First-principles data

Q: What does ωB97M-V without VV10//ωB97X-D3(BJ) give for gaseous Ta(OMe)4 (name: tetramethoxotantalum)?
A: The dipole moment is 1.50 D.